First-principles data

[LAK on r²SCAN geometries] amorphous In-Ga-Zn oxide (In:Ga:Zn = 4:2:3), O atom (bonded to 2 In, 1 Ga and 1 Zn at 1.86 to 2.41 Å), defect-free, quenched sample 6 (remark: such values missed their lab check; a learned potential made the glass): quadrupole coupling C_Q of ¹⁷O = 1.54 MHz
[HSE06 hybrid DFT] β-Si3N4, Si-site Cr, charge -1, spin 3/2, about Cs symmetry, nucleus: N with 2 Si at 1.70 Å and 1 Cr at 1.89 Å, 1.89 Å from the atom with the most spin: isotropic ¹⁴N hyperfine coupling a = -5.05 MHz, axial ¹⁴N hyperfine coupling b (A∥ = a + 2b) = -0.28 MHz, quadrupole coupling eQVzz/h of ¹⁴N = -1.59 MHz, field-gradient asymmetry η = 0.46, net spin on the atom (in its Voronoi cell) = 0.021 electrons, net s spin on the atom (in its PAW sphere) = -0.005 electrons
[B2GP-PLYP-D3(BJ)//ωB97X-D3(BJ)] electron-induced heterolytic cleavage of gas-phase CoCl into the Co cation and the Cl anion (remark: not checked against measurements; the double hybrid and the other functionals disagree; spin-contaminated; an electronic state is unsure): thermochemical threshold energy at 0 K = 7.15 eV
[ωB97M-V without VV10//ωB97X-D3(BJ)] gaseous SiEtCl, name: chloro(ethyl)silicon: dipole moment = 1.87 D
[B2GP-PLYP-D3(BJ)//ωB97X-D3(BJ)] RhH(CO)2(g) dissociating to RhH(CO)(g) and CO(g) (remark: not checked against measurements): bond dissociation energy at 0 K = 1.71 eV
[rev-vdW-DF2] bare Ru(0001), band of the antisymmetric Ru-O stretch of O bonded to three Ru (4 modes per cell) at the reacting site after the step O2 → O* + O* (O2 dissociates at its O-O bond), 1.0 nm² cell (remark: not checked against measurements; the product may have lower forms): infrared intensity (per cell, field normal to the surface) = 0.2 km/mol
[r2SCAN meta-GGA] amorphous InGaZnO4 of low density (4.75 g/cm³), Ga atom (bonded to 4 O at 1.81 to 1.89 Å) (the higher in coupling of 2 such), defect-free, quenched sample 7 (remark: such values missed their lab check; a learned potential made the glass; the sign means little, as η is near 1): quadrupole coupling C_Q of ⁷¹Ga = 17.1 MHz, field-gradient asymmetry η = 0.97
[r²SCAN + transition-state theory] V_O defect in amorphous In-Ga-Zn oxide, In/Ga/Zn = 1/4/1, 174-atom sample no. 3 (remark: a learned potential made the glass; not checked against measurements): log10 of the defect's diffusivity in cm²/s (at 100 °C, Fermi level at the conduction band minimum, with trapping at charge 0) = -20.9, log10 of the defect's diffusivity in cm²/s (at 200 °C, Fermi level at the conduction band minimum, with trapping at charge 0) = -16.4, log10 of the defect's diffusivity in cm²/s (at 300 °C, Fermi level at the conduction band minimum, with trapping at charge 0) = -13.5, log10 of the defect's diffusivity in cm²/s (at 400 °C, Fermi level at the conduction band minimum, with trapping at charge 0) = -11.5
[ωB97M-V//ωB97X-D3(BJ)] gas-phase dissociation SiH3(hfac) → SiH2(hfac) + H, hfac: hexafluoroacetylacetonato (remark: not checked against measurements): bond dissociation energy at 0 K = 1.68 eV
[r²SCAN+rVV10] monoclinic (P21/c) Hf0.5Zr0.5O2 with La on 6.25% of the cation sites and Ta on 6.25% of the cation sites, clamped to the polar phase's (001) plane at -2% biaxial strain, in its own lowest orientation, one quasi-random Hf14Zr14La2Ta2O64 cell: mean Born effective charge of La = 4.36 e, mean Born effective charge of Hf = 5.21 e, mean Born effective charge of Zr = 5.29 e, mean Born effective charge of Ta = 6.30 e, mean Born effective charge of O = -2.63 e
[r²SCAN+rVV10//rev-vdW-DF2] SiH3N(CH3)2(a) → N(CH3)2(a) + SiH3(a) at the Si-terminated NiSi2(111) surface (remark: the same calculation in rev-vdW-DF2 missed its lab check; only an estimate, as no saddle converged): activation barrier from the adsorbed reactant = 0.43 eV, energy of the transition state relative to the gas-phase reactant = -0.63 eV
[transition-state theory on r²SCAN+rVV10] amorphous TiO2 film surface with an areal OH density of 4.1/nm², reaction [C2H5O]* + MoO2Cl2 → Cl* + [C2H5O]MoO2Cl at a full inhibitor layer of ethanol (bound by EtOH + OH* → C2H5O* + H2O; 4.1 per nm²), 1.46 nm² cell, gas at 10 Pa (remark: not checked against measurements; no saddle was found; one patch of a glass that a learned potential made; the products lie above the transition state; with estimated vibrations): log10 of the reaction probability per collision (400 °C) = 0.0
[RPBE on rescaled rev-vdW-DF2 geometries] Al in place of one Si atom in the top plane of the Si-terminated ZrSi2(021) surface, axes c < a < b (remark: the same calculation in rev-vdW-DF2 missed its lab check on pure metals): substitution energy (Al taken from solid Al, Si returned to solid Si) = 0.56 eV, segregation energy (from the like site 5.6 Å deep, negative if this site is favored) = 0.04 eV
[HSE06-D3(BJ)//r²SCAN+rVV10] clean tetragonal SrTiO3(001) with SrO as the outermost layer, etch step *Sr + *OH + HBr(g) → *Sr-Br + H2O(g) (HBr turning OH into H2O, with its Br going to Sr; once the site has reacted with 1 HBr), 1.21 nm² cell (remark: not checked against measurements; other bonds change too): reaction energy (from the separated reactants to the separated products, at the best site found) = -1.24 eV
[r2SCAN meta-GGA] GaAs (space group F-43m), Mg on Ga's site at the perfect screw dislocation, Burgers vector 1/2⟨110⟩, line along ⟨110⟩, core structure: glide set, reconstructed with a double period, one defect per 16.0 Å of line: distance from Mg to its nearest atom (in the bulk, charge -1) = 2.54 Å, Löwdin charge of Mg (in the bulk, charge -1) = 1.43 e
[scalar-relativistic CCSD(T)] sodium–cadmium neutral-atom pair in isolation, lowest electronic state found, relative to the separate atoms (remark: not checked against measurements): interaction energy (0.2 Å apart) = 9639.1 eV, interaction energy (0.25 Å apart) = 5922.6 eV, interaction energy (0.3 Å apart) = 3893.3 eV, interaction energy (0.35 Å apart) = 2711.8 eV, interaction energy (0.4 Å apart) = 1949.8 eV, interaction energy (0.45 Å apart) = 1411.3 eV